compound, space group, theory, remark, result
Zr2TiZn, P4/mmm, DFT (r2SCAN), -, shear modulus μ 47.7 GPa; modulus of elasticity 123 GPa; Poisson's ratio σ 0.29; ρ_calc 6.41 g/cm^3; bulk modulus 96.4 GPa; universal elastic anisotropy index 0.55
PuNi3-type GdFe3, -, DFT (r2SCAN), -, compression modulus 103 GPa
KPdNpTe3, P21/m, r²SCAN+rVV10, -, theoretical energy gap 0.0 eV
Mg2Ag3Zn, Cmmm, DFT (r2SCAN), -, mean Mg Bader volume 6.2 Å3; mean Ag Bader volume 25.4 Å3; mean Zn Bader volume 14.4 Å3
Ta5Mo4Pt, P4/mmm, DFT (r2SCAN), -, occupation n_5d per Ta atom 3.9; occupied Ta 5d band centre relative to E_F -2.44 eV; occupation n_4d per Mo atom 5.3; occupied Mo 4d band centre relative to E_F -2.17 eV; occupation n_5d per Pt atom 8.8; occupied Pt 5d band centre relative to E_F -4.54 eV
Li2NiP2, P4/mbm, DFT (r2SCAN), -, volume 13 Å³ per atom
Mg4Pt3Au, R-3m, DFT (r2SCAN), -, real part of the dielectric function at 633 nm -14; imaginary part of the dielectric constant at a wavelength of 633 nm 17
Zn5Al, P4/mmm, DFT (r2SCAN), -, Im ε_inter at ħω = 0.5 eV 192; Im ε_inter at ħω = 0.75 eV 111; Im ε_inter at ħω = 1 eV 40; Im ε_inter at ħω = 1.25 eV 19; Im ε_inter at ħω = 1.5 eV 9.8; Im ε_inter at ħω = 2 eV 6.5
ZrNbW, Imma, DFT (r2SCAN), -, reflectance at 450 nm 61 %; reflectance at 550 nm 63 %; reflectance at 633 nm 60 %; reflectance at 650 nm 59 %
Sr2LaBiO6, C2/m, r²SCAN shifted to the HSE06 gap, -, RI at 589 nm (along b) 2.03; refractive index at 589 nm in a direction 3° from the a axis 2.04; refractive index at 589 nm nearly normal to the ab plane 2.06
SnBiAsS, Pmm2, r²SCAN+rVV10, -, occupation n_5s per Sn atom 1.8; occupied Sn 5s band centre relative to E_F -6.44 eV; occupation n_5p per Sn atom 1.8; occupation n_6s per Bi atom 1.9; occupied Bi 6s band centre relative to E_F -11.25 eV; occupation n_6p per Bi atom 2.6
La4Sb3, I-43d, r²SCAN+rVV10, -, reflectance at 450 nm 37 %; reflectance at 550 nm 31 %; reflectance at 633 nm 29 %; reflectance at 650 nm 31 %
ScZr2Zn, Cm, DFT (r2SCAN), -, occupation n_3d per Sc atom 1.9; occupied Sc 3d band centre relative to E_F -1.25 eV; occupation n_4d per Zr atom 3.3; occupied Zr 4d band centre relative to E_F -1.33 eV; occupation n_3d per Zn atom 9.9; occupied Zn 3d band centre relative to E_F -7.22 eV
Zr5CoPb3, P63/mcm, DFT (r2SCAN), "metallic, and in good metals electrons carry most of the heat", bulk-to-shear modulus ratio 1.83; longitudinal sound velocity 4.36 km/s; v_t 2.45 km/s; mean sound speed 2.73 km/s; characteristic Debye temperature Θ 291 K; minimum lattice thermal conductivity κ_min 0.66 W m⁻¹ K⁻¹
Ta4Nb3Mo2, P-1, DFT (r2SCAN), -, occupation n_5d per Ta atom 3.9; occupied Ta 5d band centre relative to E_F -1.88 eV; occupation n_4d per Nb atom 4.3; occupied Nb 4d band centre relative to E_F -1.83 eV; occupation n_4d per Mo atom 5.3; occupied Mo 4d band centre relative to E_F -1.99 eV
Ni10ZnP3, P-3m1, DFT (r2SCAN), -, unscreened intraband plasma energy 1.53 eV; lowest plasmon energy 20.09 eV; localized surface plasmon resonance quality factor −ε_1/ε_2 at 633 nm 0.21; solar absorptance α_s (opaque) 41 %; visible light transmission (VLT) through a 10 nm film 28 %; hyperbolic bandwidth 0.00 eV
Th2PbC, R-3m, DFT (r2SCAN), -, DOS(E_F) (with SOC) 0.53 per eV per atom
SrCo4In2Ge4, I-42m, DFT (r2SCAN), -, occupation n_3d per Co atom 8.0; occupied Co 3d band centre relative to the VBM -1.59 eV; occupation n_5s per In atom 1.2; occupied In 5s band centre relative to the VBM -5.55 eV; occupation n_5p per In atom 2.0; occupied In 5p band centre relative to the VBM -3.87 eV
Pd8PtTe2, C2/m, DFT (r2SCAN), -, occupation n_4d per Pd atom 9.3; occupied Pd 4d band centre relative to E_F -2.72 eV; occupation n_5d per Pt atom 9.1; occupied Pt 5d band centre relative to E_F -2.56 eV; occupation n_5s per Te atom 1.7; occupied Te 5s band centre relative to E_F -12.44 eV
Zr5Zn4Si4, I4/m, DFT (r2SCAN), -, C16 -2.8 GPa
Ca3Ir7B2, R-3m, DFT (r2SCAN), -, formation energy -0.5 eV per atom
Rb5Pu3O12, P-62m, r²SCAN+U, -, 6d-projected local density of states at the Fermi level per eV per plutonium atom 0.007; 5f-projected local density of states at the Fermi level per eV per plutonium atom 0.15; 2p-projected local density of states at the Fermi level per eV per oxygen atom 0.030
RbSn2BrCl4, I4/mcm, r²SCAN+rVV10, -, magnitude of the Cl quadrupole coupling constant 18.0 MHz; highest zero-field quadrupole resonance frequency of the Cl nuclei 8.98 MHz
CsPbVSe4, P21/m, r²SCAN+rVV10, -, occupation n_5p per Cs atom 6.0; occupied Cs 5p band centre relative to the VBM -7.74 eV; occupation n_6s per Pb atom 1.9; occupied Pb 6s band centre relative to the VBM -6.86 eV; occupation n_6p per Pb atom 1.5; occupation n_3d per V atom 3.8